Calculated properties

Q: What does scalar-relativistic LDA give for an isolated pair of neutral H and Ar atoms (lowest electronic state found, relative to the separate atoms) (remark: not checked against measurements)?
A: The potential energy of interaction with the atoms 0.25 Å apart is 313.1 eV, the potential energy of interaction with the atoms 0.3 Å apart is 223.8 eV, the potential energy of interaction with the atoms 0.35 Å apart is 164.4 eV, the potential energy of interaction with the atoms 0.4 Å apart is 122.2 eV, the potential energy of interaction with the atoms 0.45 Å apart is 91.45 eV and the potential energy of interaction with the atoms 0.5 Å apart is 68.79 eV.

Q: What does scalar-relativistic LDA give for an isolated pair of neutral Cd and Xe atoms (lowest electronic state found, relative to the separate atoms) (remark: not checked against measurements)?
A: The potential energy of interaction with the atoms 0.8 Å apart is 728.9 eV, the potential energy of interaction with the atoms 0.9 Å apart is 465.1 eV, the potential energy of interaction with the atoms 1 Å apart is 295.3 eV, the potential energy of interaction with the atoms 1.1 Å apart is 189.3 eV, the potential energy of interaction with the atoms 1.2 Å apart is 123.5 eV and the potential energy of interaction with the atoms 1.3 Å apart is 82.24 eV.

Task: estimate the scalar-relativistic CCSD(T) result for an isolated pair of neutral Be and Mo atoms (lowest electronic state found, relative to the separate atoms) (remark: not checked against measurements).
Answer: potential energy of interaction with the atoms 0.1 Å apart 11418.2 eV, potential energy of interaction with the atoms 0.125 Å apart 7864.6 eV, potential energy of interaction with the atoms 0.15 Å apart 5683.5 eV, potential energy of interaction with the atoms 0.2 Å apart 3319.6 eV, potential energy of interaction with the atoms 0.25 Å apart 2158.4 eV and potential energy of interaction with the atoms 0.3 Å apart 1473.2 eV

Task: estimate the scalar-relativistic PBE0 result for the Be–Ge pair (neutral atoms, isolated) (lowest-energy electronic solution found, vs. two non-interacting atoms) (remark: not checked against measurements).
Answer: potential energy of interaction with the atoms 1.4 Å apart 5.471 eV, potential energy of interaction with the atoms 1.5 Å apart 3.013 eV, potential energy of interaction with the atoms 1.6 Å apart 1.268 eV, potential energy of interaction with the atoms 1.8 Å apart -0.669 eV and potential energy of interaction with the atoms 2 Å apart -1.393 eV

Task: estimate the scalar-relativistic MP2 result for an isolated pair of neutral He and Tl atoms (lowest electronic state found, relative to the separate atoms) (remark: not checked against measurements).
Answer: potential energy of interaction with the atoms 0.1 Å apart 9835.8 eV, potential energy of interaction with the atoms 0.125 Å apart 6694.0 eV, potential energy of interaction with the atoms 0.15 Å apart 4757.8 eV, potential energy of interaction with the atoms 0.2 Å apart 2643.4 eV, potential energy of interaction with the atoms 0.25 Å apart 1632.6 eV and potential energy of interaction with the atoms 0.3 Å apart 1084.2 eV

Q: What does scalar-relativistic MP2 give for the K–Se pair (neutral atoms, isolated) (lowest-energy electronic solution found, vs. two non-interacting atoms) (remark: not checked against measurements)?
A: The potential energy of interaction with the atoms 0.9 Å apart is 179.8 eV, the potential energy of interaction with the atoms 1 Å apart is 119.8 eV, the potential energy of interaction with the atoms 1.1 Å apart is 79.08 eV, the potential energy of interaction with the atoms 1.2 Å apart is 52.21 eV, the potential energy of interaction with the atoms 1.3 Å apart is 34.87 eV and the potential energy of interaction with the atoms 1.4 Å apart is 23.70 eV.

Task: estimate the scalar-relativistic r2SCAN result for an isolated pair of neutral Be and Ta atoms (lowest electronic state found, relative to the separate atoms) (remark: not checked against measurements; lacks spin-orbit coupling, which matters here).
Answer: potential energy of interaction with the atoms 2.2 Å apart -1.452 eV

Task: estimate the scalar-relativistic LDA result for the Se–Os pair (neutral atoms, isolated) (lowest-energy electronic solution found, vs. two non-interacting atoms) (remark: not checked against measurements).
Answer: potential energy of interaction with the atoms 0.35 Å apart 8817.4 eV, potential energy of interaction with the atoms 0.4 Å apart 6028.8 eV, potential energy of interaction with the atoms 0.45 Å apart 4251.3 eV, potential energy of interaction with the atoms 0.5 Å apart 3041.1 eV, potential energy of interaction with the atoms 0.6 Å apart 1585.9 eV and potential energy of interaction with the atoms 0.7 Å apart 882.4 eV

Q: What does scalar-relativistic Hartree-Fock give for the He–Pd pair (neutral atoms, isolated) (lowest-energy electronic solution found, vs. two non-interacting atoms) (remark: not checked against measurements)?
A: The potential energy of interaction with the atoms 0.7 Å apart is 66.22 eV, the potential energy of interaction with the atoms 0.8 Å apart is 40.17 eV, the potential energy of interaction with the atoms 0.9 Å apart is 24.81 eV, the potential energy of interaction with the atoms 1 Å apart is 15.42 eV, the potential energy of interaction with the atoms 1.1 Å apart is 9.613 eV and the potential energy of interaction with the atoms 1.2 Å apart is 6.023 eV.

Q: What does scalar-relativistic ωB97M-V give for the F–Y pair (neutral atoms, isolated) (lowest-energy electronic solution found, vs. two non-interacting atoms) (remark: not checked against measurements)?
A: The potential energy of interaction with the atoms 0.45 Å apart is 980.8 eV, the potential energy of interaction with the atoms 0.5 Å apart is 733.2 eV, the potential energy of interaction with the atoms 0.6 Å apart is 423.0 eV, the potential energy of interaction with the atoms 0.7 Å apart is 242.6 eV, the potential energy of interaction with the atoms 0.8 Å apart is 139.3 eV and the potential energy of interaction with the atoms 0.9 Å apart is 81.15 eV.

Task: estimate the scalar-relativistic r2SCAN result for an isolated pair of neutral Sr and Sn atoms (lowest electronic state found, relative to the separate atoms) (remark: not checked against measurements).
Answer: potential energy of interaction with the atoms 0.3 Å apart 11158.7 eV, potential energy of interaction with the atoms 0.35 Å apart 7650.5 eV, potential energy of interaction with the atoms 0.4 Å apart 5321.5 eV, potential energy of interaction with the atoms 0.45 Å apart 3769.2 eV, potential energy of interaction with the atoms 0.5 Å apart 2761.1 eV and potential energy of interaction with the atoms 0.6 Å apart 1594.7 eV

Q: What does scalar-relativistic r2SCAN give for an isolated pair of neutral Pb and Bi atoms (lowest electronic state found, relative to the separate atoms) (remark: not checked against measurements; lacks spin-orbit coupling, which matters here)?
A: The potential energy of interaction with the atoms 2 Å apart is 4.717 eV, the potential energy of interaction with the atoms 2.2 Å apart is 0.558 eV, the potential energy of interaction with the atoms 2.4 Å apart is -1.135 eV and the potential energy of interaction with the atoms 2.6 Å apart is -1.839 eV.

Q: What does scalar-relativistic Hartree-Fock give for an isolated pair of neutral Cu and I atoms (lowest electronic state found, relative to the separate atoms) (remark: not checked against measurements)?
A: The potential energy of interaction with the atoms 2.2 Å apart is -1.454 eV.

Q: What does scalar-relativistic LDA give for the In–Lu pair (neutral atoms, isolated) (lowest-energy electronic solution found, vs. two non-interacting atoms) (remark: not checked against measurements)?
A: The potential energy of interaction with the atoms 2.6 Å apart is -1.863 eV.

Task: estimate the scalar-relativistic r2SCAN result for an isolated pair of neutral Sn and La atoms (lowest electronic state found, relative to the separate atoms) (remark: not checked against measurements).
Answer: potential energy of interaction with the atoms 0.8 Å apart 758.0 eV, potential energy of interaction with the atoms 0.9 Å apart 479.7 eV, potential energy of interaction with the atoms 1 Å apart 307.8 eV and potential energy of interaction with the atoms 1.1 Å apart 202.4 eV

Q: What does scalar-relativistic Hartree-Fock give for the N–Cs pair (neutral atoms, isolated) (lowest-energy electronic solution found, vs. two non-interacting atoms) (remark: not checked against measurements)?
A: The potential energy of interaction with the atoms 1.8 Å apart is 4.177 eV, the potential energy of interaction with the atoms 2 Å apart is 2.191 eV and the potential energy of interaction with the atoms 2.2 Å apart is 1.081 eV.

Q: What does scalar-relativistic ωB97M-V give for the Co–Rb pair (neutral atoms, isolated) (lowest-energy electronic solution found, vs. two non-interacting atoms) (remark: not checked against measurements)?
A: The potential energy of interaction with the atoms 1.2 Å apart is 41.43 eV, the potential energy of interaction with the atoms 1.3 Å apart is 26.34 eV, the potential energy of interaction with the atoms 1.4 Å apart is 16.83 eV, the potential energy of interaction with the atoms 1.5 Å apart is 10.89 eV, the potential energy of interaction with the atoms 1.6 Å apart is 7.253 eV and the potential energy of interaction with the atoms 1.8 Å apart is 3.068 eV.

Task: estimate the scalar-relativistic LDA result for the Ne–Al pair (neutral atoms, isolated) (lowest-energy electronic solution found, vs. two non-interacting atoms) (remark: not checked against measurements).
Answer: potential energy of interaction with the atoms 0.9 Å apart 50.68 eV, potential energy of interaction with the atoms 1 Å apart 29.97 eV, potential energy of interaction with the atoms 1.1 Å apart 18.00 eV, potential energy of interaction with the atoms 1.2 Å apart 11.04 eV, potential energy of interaction with the atoms 1.3 Å apart 6.943 eV and potential energy of interaction with the atoms 1.4 Å apart 4.490 eV

Task: estimate the scalar-relativistic LDA result for the Ne–Sb pair (neutral atoms, isolated) (lowest-energy electronic solution found, vs. two non-interacting atoms) (remark: not checked against measurements).
Answer: potential energy of interaction with the atoms 1.8 Å apart 3.251 eV, potential energy of interaction with the atoms 2 Å apart 1.969 eV, potential energy of interaction with the atoms 2.2 Å apart 1.029 eV, potential energy of interaction with the atoms 2.4 Å apart 0.501 eV, potential energy of interaction with the atoms 2.6 Å apart 0.223 eV and potential energy of interaction with the atoms 2.8 Å apart 0.082 eV

Q: What does scalar-relativistic LDA give for the Co–Re pair (neutral atoms, isolated) (lowest-energy electronic solution found, vs. two non-interacting atoms) (remark: not checked against measurements)?
A: The potential energy of interaction with the atoms 0.3 Å apart is 10987.3 eV, the potential energy of interaction with the atoms 0.35 Å apart is 7248.5 eV, the potential energy of interaction with the atoms 0.4 Å apart is 4885.1 eV, the potential energy of interaction with the atoms 0.45 Å apart is 3401.7 eV, the potential energy of interaction with the atoms 0.5 Å apart is 2435.3 eV and the potential energy of interaction with the atoms 0.6 Å apart is 1303.6 eV.

Task: estimate the scalar-relativistic r2SCAN result for the N–Pb pair (neutral atoms, isolated) (lowest-energy electronic solution found, vs. two non-interacting atoms) (remark: not checked against measurements; lacks spin-orbit coupling, which matters here).
Answer: potential energy of interaction with the atoms 0.8 Å apart 183.5 eV, potential energy of interaction with the atoms 0.9 Å apart 113.7 eV, potential energy of interaction with the atoms 1 Å apart 71.00 eV, potential energy of interaction with the atoms 1.1 Å apart 43.79 eV, potential energy of interaction with the atoms 1.2 Å apart 26.21 eV and potential energy of interaction with the atoms 1.3 Å apart 14.86 eV

Q: What does scalar-relativistic ωB97M-V give for an isolated pair of neutral He and S atoms (lowest electronic state found, relative to the separate atoms) (remark: not checked against measurements)?
A: The potential energy of interaction with the atoms 0.05 Å apart is 6614.0 eV, the potential energy of interaction with the atoms 0.07 Å apart is 4239.2 eV, the potential energy of interaction with the atoms 0.1 Å apart is 2536.6 eV, the potential energy of interaction with the atoms 0.125 Å apart is 1787.9 eV, the potential energy of interaction with the atoms 0.15 Å apart is 1321.1 eV and the potential energy of interaction with the atoms 0.2 Å apart is 800.4 eV.

Q: What does scalar-relativistic Hartree-Fock give for an isolated pair of neutral Zr and Rh atoms (lowest electronic state found, relative to the separate atoms) (remark: not checked against measurements)?
A: The potential energy of interaction with the atoms 0.3 Å apart is 10702.0 eV, the potential energy of interaction with the atoms 0.35 Å apart is 7302.1 eV, the potential energy of interaction with the atoms 0.4 Å apart is 5159.2 eV, the potential energy of interaction with the atoms 0.45 Å apart is 3620.8 eV, the potential energy of interaction with the atoms 0.5 Å apart is 2616.4 eV and the potential energy of interaction with the atoms 0.6 Å apart is 1481.1 eV.

Q: What does scalar-relativistic PBE0 give for the B–C pair (neutral atoms, isolated) (lowest-energy electronic solution found, vs. two non-interacting atoms) (remark: not checked against measurements)?
A: The potential energy of interaction with the atoms 0.25 Å apart is 505.2 eV, the potential energy of interaction with the atoms 0.3 Å apart is 336.2 eV, the potential energy of interaction with the atoms 0.35 Å apart is 233.2 eV, the potential energy of interaction with the atoms 0.4 Å apart is 167.9 eV, the potential energy of interaction with the atoms 0.45 Å apart is 125.0 eV and the potential energy of interaction with the atoms 0.5 Å apart is 95.70 eV.

Task: estimate the scalar-relativistic PBE0 result for the V–Re pair (neutral atoms, isolated) (lowest-energy electronic solution found, vs. two non-interacting atoms) (remark: not checked against measurements; lacks spin-orbit coupling, which matters here).
Answer: potential energy of interaction with the atoms 1 Å apart 122.7 eV, potential energy of interaction with the atoms 1.1 Å apart 70.47 eV, potential energy of interaction with the atoms 1.2 Å apart 39.15 eV, potential energy of interaction with the atoms 1.3 Å apart 20.37 eV, potential energy of interaction with the atoms 1.4 Å apart 9.394 eV and potential energy of interaction with the atoms 1.5 Å apart 3.264 eV

Task: estimate the scalar-relativistic r2SCAN result for an isolated pair of neutral Si and Te atoms (lowest electronic state found, relative to the separate atoms) (remark: not checked against measurements).
Answer: potential energy of interaction with the atoms 0.25 Å apart 7760.4 eV, potential energy of interaction with the atoms 0.3 Å apart 5177.4 eV, potential energy of interaction with the atoms 0.35 Å apart 3585.8 eV, potential energy of interaction with the atoms 0.4 Å apart 2527.0 eV, potential energy of interaction with the atoms 0.45 Å apart 1828.2 eV and potential energy of interaction with the atoms 0.5 Å apart 1359.5 eV

Q: What does scalar-relativistic r2SCAN give for the Rh–Os pair (neutral atoms, isolated) (lowest-energy electronic solution found, vs. two non-interacting atoms) (remark: not checked against measurements; lacks spin-orbit coupling, which matters here)?
A: The potential energy of interaction with the atoms 1.1 Å apart is 142.9 eV, the potential energy of interaction with the atoms 1.2 Å apart is 85.06 eV, the potential energy of interaction with the atoms 1.3 Å apart is 49.67 eV, the potential energy of interaction with the atoms 1.4 Å apart is 28.07 eV, the potential energy of interaction with the atoms 1.5 Å apart is 15.02 eV and the potential energy of interaction with the atoms 1.6 Å apart is 7.266 eV.

Q: What does scalar-relativistic ωB97M-V give for the F–Ca pair (neutral atoms, isolated) (lowest-energy electronic solution found, vs. two non-interacting atoms) (remark: not checked against measurements)?
A: The potential energy of interaction with the atoms 0.125 Å apart is 9160.0 eV, the potential energy of interaction with the atoms 0.15 Å apart is 6728.6 eV, the potential energy of interaction with the atoms 0.2 Å apart is 3925.1 eV, the potential energy of interaction with the atoms 0.25 Å apart is 2456.4 eV, the potential energy of interaction with the atoms 0.3 Å apart is 1634.2 eV and the potential energy of interaction with the atoms 0.35 Å apart is 1148.6 eV.

Q: What does scalar-relativistic LDA give for an isolated pair of neutral H and Li atoms (lowest electronic state found, relative to the separate atoms) (remark: not checked against measurements)?
A: The potential energy of interaction with the atoms 0.6 Å apart is 11.30 eV, the potential energy of interaction with the atoms 0.7 Å apart is 6.728 eV, the potential energy of interaction with the atoms 0.8 Å apart is 3.572 eV, the potential energy of interaction with the atoms 0.9 Å apart is 1.389 eV, the potential energy of interaction with the atoms 1 Å apart is -0.111 eV and the potential energy of interaction with the atoms 1.1 Å apart is -1.127 eV.

Q: What does scalar-relativistic Hartree-Fock give for the P–K pair (neutral atoms, isolated) (lowest-energy electronic solution found, vs. two non-interacting atoms) (remark: not checked against measurements)?
A: The potential energy of interaction with the atoms 0.15 Å apart is 10133.9 eV, the potential energy of interaction with the atoms 0.2 Å apart is 5820.6 eV, the potential energy of interaction with the atoms 0.25 Å apart is 3681.7 eV, the potential energy of interaction with the atoms 0.3 Å apart is 2532.2 eV, the potential energy of interaction with the atoms 0.35 Å apart is 1806.7 eV and the potential energy of interaction with the atoms 0.4 Å apart is 1279.9 eV.

Task: estimate the scalar-relativistic LDA result for the Ca–Xe pair (neutral atoms, isolated) (lowest-energy electronic solution found, vs. two non-interacting atoms) (remark: not checked against measurements).
Answer: potential energy of interaction with the atoms 2 Å apart 6.579 eV, potential energy of interaction with the atoms 2.2 Å apart 3.340 eV, potential energy of interaction with the atoms 2.4 Å apart 1.701 eV, potential energy of interaction with the atoms 2.6 Å apart 0.885 eV, potential energy of interaction with the atoms 2.8 Å apart 0.473 eV and potential energy of interaction with the atoms 3 Å apart 0.252 eV

Task: estimate the scalar-relativistic Hartree-Fock result for an isolated pair of neutral Sr and Cd atoms (lowest electronic state found, relative to the separate atoms) (remark: not checked against measurements).
Answer: potential energy of interaction with the atoms 1.3 Å apart 65.51 eV, potential energy of interaction with the atoms 1.4 Å apart 46.04 eV, potential energy of interaction with the atoms 1.5 Å apart 32.95 eV, potential energy of interaction with the atoms 1.6 Å apart 23.98 eV, potential energy of interaction with the atoms 1.8 Å apart 13.42 eV and potential energy of interaction with the atoms 2 Å apart 7.884 eV